We ran DFT-PBEsol on Ba2YNbO6 (No. 225) (+2% biaxial strain in the (111) plane) and found that its energy relative to the unstrained cell is 8.644 meV/atom and its mean in-plane stress, positive in tension is 4.782 GPa.
When Ti2PtPdSi2 (No. 31) (+1.2% uniaxial strain along [001]) is calculated with DFT-r2SCAN, the energy relative to the unstrained cell is 1.740 meV/atom and the uniaxial stress, positive in tension is 3.215 GPa.
We ran DFT-PBE on ordered PtGe0.5Si0.5 (No. 31) (-1.5% biaxial strain in the (010) plane) and found that its energy relative to the unstrained cell is 4.822 meV/atom and its mean in-plane stress, positive in tension is -3.146 GPa.
We ran DFT (LDA) on h-BN (+1.5% uniaxial strain along [0001], other dimensions held) and found that its energy relative to the unstrained cell is 0.274 meV/atom and its uniaxial stress, positive in tension is 0.660 GPa.
We ran MACE-MPA-0 (machine-learned potential) on Sc2GaAlO6 (No. 8) (-2% uniaxial strain along [010]) and found that its energy relative to the unstrained cell is 3.858 meV/atom and its uniaxial stress, positive in tension is -5.510 GPa.
When NaNbO3 (No. 160) (+1.6% uniaxial strain along [0001], other dimensions held) is calculated with DFT-PBEsol, the energy relative to the unstrained cell is 1.907 meV/atom and the uniaxial stress, positive in tension is 3.317 GPa.
We ran DFT-PBEsol on Fe6CoNi5 (No. 123) (+3% biaxial strain in the (001) plane) (remark: doubtful) and found that its energy relative to the unstrained cell is 12.31 meV/atom.
When 21R-SiC (-1% uniaxial strain along [0001]) is calculated with MEAM (force field), the energy relative to the unstrained cell is 1.522 meV/atom and the uniaxial stress, positive in tension is -4.709 GPa.
We ran SevenNet-l3i5 (machine-learned potential) on Zn2Al2O5 (No. 194) (-1% biaxial strain in the (10-10) plane) and found that its energy relative to the unstrained cell is 1.736 meV/atom and its mean in-plane stress, positive in tension is -2.636 GPa.
We ran MACE-MPA-0+D3(BJ) (machine-learned potential) on ordered MoSe1.5Te0.5 (No. 44) (+1.5% biaxial strain in the (010) plane) and found that its energy relative to the unstrained cell is 4.952 meV/atom and its mean in-plane stress, positive in tension is 2.366 GPa.
We ran PET-OMAD-S (machine-learned potential) on SiO2 (No. 82) (+1.5% biaxial strain in the (110) plane) and found that its energy relative to the unstrained cell is 1.143 meV/atom and its mean in-plane stress, positive in tension is 0.764 GPa.
We ran DFT (LDA) on As2Se3 (No. 12) (+4.5% biaxial strain in the (100) plane) and found that its energy relative to the unstrained cell is 27.80 meV/atom and its mean in-plane stress, positive in tension is 4.068 GPa.
We ran MACE-MPA-0+D3(BJ) (machine-learned potential) on ordered Hf0.5Zr0.5O2 (No. 115) (+3% shear strain between [001] and [110]) and found that its energy relative to the unstrained cell is 0.227 meV/atom and its shear stress is 0.242 GPa.
When ScAlO3 (R32) (+0.75% biaxial strain in the (10-10) plane) is calculated with rigid-ion Morse (force field), the energy relative to the unstrained cell is 1.360 meV/atom and the mean in-plane stress, positive in tension is 2.853 GPa.
When Ge5Si (No. 164) (-3% biaxial strain in the (0001) plane) is calculated with DFT (LDA), the energy relative to the unstrained cell is 23.43 meV/atom and the mean in-plane stress, positive in tension is -6.066 GPa.
When ferroelectric orthorhombic ZrO2 (-1% biaxial strain in the (001) plane) is calculated with PET-MAD-S 1.6 (machine-learned potential), the energy relative to the unstrained cell is 3.159 meV/atom and the mean in-plane stress, positive in tension is -4.563 GPa.
We ran PET-OMat-S (machine-learned potential) on Cu3AsSe4 (No. 121) (+2% biaxial strain in the (001) plane) and found that its energy relative to the unstrained cell is 3.776 meV/atom and its mean in-plane stress, positive in tension is 1.358 GPa.
When SrRuO3 (No. 74) (-1.5% biaxial strain in the (001) plane) is calculated with CHGNet 0.3.0 (machine-learned potential), the energy relative to the unstrained cell is 3.062 meV/atom and the mean in-plane stress, positive in tension is -2.656 GPa.
We ran DFT-PBE on a 2D form of ordered GaTe0.5Se0.5 (+0.5% biaxial strain in its plane) and found that its energy relative to the unstrained cell is 0.264 meV/atom and its mean in-plane stress, positive in tension is 0.366 N/m.
When ordered W0.5Mo0.5Te2 (No. 12) (+1.5% uniaxial strain along [010]) is calculated with rev-vdW-DF2, the energy relative to the unstrained cell is 2.001 meV/atom and the uniaxial stress, positive in tension is 1.700 GPa.
We ran DFT (LDA) on AuCuSn2 (No. 164) (+3% uniaxial strain along [0001]) (remark: doubtful) and found that its energy relative to the unstrained cell is 7.485 meV/atom.
When TiTaSi4 (No. 22) (-4.5% biaxial strain in the (001) plane, other dimensions held) is calculated with SevenNet-l3i5 (machine-learned potential), the energy relative to the unstrained cell is 67.25 meV/atom and the mean in-plane stress, positive in tension is -18.59 GPa.
We ran PET-MAD-S 1.6 (machine-learned potential) on TaNb3C4 (Pmm2) (+2.4% biaxial strain in the (100) plane) and found that its energy relative to the unstrained cell is 22.34 meV/atom and its mean in-plane stress, positive in tension is 12.53 GPa.
We ran EAM (force field) on Fe4Ni (Fmmm) (-1.5% biaxial strain in the (001) plane, other dimensions held) and found that its energy relative to the unstrained cell is 7.362 meV/atom and its mean in-plane stress, positive in tension is -6.964 GPa.
When Ga2AlAs3 (No. 44) (+4.5% biaxial strain in the (001) plane) is calculated with PET-OMat-S (machine-learned potential), the energy relative to the unstrained cell is 28.40 meV/atom and the mean in-plane stress, positive in tension is 3.987 GPa.
We ran PET-OMAD-S (machine-learned potential) on TiHfCN (Cm) (+1.5% uniaxial strain along [010]) and found that its energy relative to the unstrained cell is 2.932 meV/atom and its uniaxial stress, positive in tension is 5.781 GPa.
We ran SevenNet-0 (machine-learned potential) on Ga2AlAsSb2 (No. 44) (+1.5% shear strain between [001] and [100]) and found that its energy relative to the unstrained cell is 0.423 meV/atom and its shear stress is 0.326 GPa.
We ran DFT-PBE on Cd2Hg2ZnTe5 (R3m) (+1.5% biaxial strain in the (0001) plane) and found that its energy relative to the unstrained cell is 3.012 meV/atom and its mean in-plane stress, positive in tension is 0.965 GPa.
When MgCdZn2S4 (P3m1) (-1% biaxial strain in the (0001) plane) is calculated with SevenNet-0 (machine-learned potential), the energy relative to the unstrained cell is 1.485 meV/atom and the mean in-plane stress, positive in tension is -1.073 GPa.
We ran PET-OMat-S (machine-learned potential) on Pt4Bi7Sb (No. 146) (+1.6% biaxial strain in the (0001) plane) and found that its energy relative to the unstrained cell is 3.358 meV/atom and its mean in-plane stress, positive in tension is 1.243 GPa.
We ran DFT-PBEsol on PbSnF4 (No. 20) (+2% biaxial strain in the (010) plane, other dimensions held) and found that its energy relative to the unstrained cell is 3.363 meV/atom and its mean in-plane stress, positive in tension is 1.583 GPa.
We ran SevenNet-l3i5 (machine-learned potential) on CoPtNi2Si4 (Pm) (-1% uniaxial strain along [001]) and found that its energy relative to the unstrained cell is 0.309 meV/atom and its uniaxial stress, positive in tension is -0.787 GPa.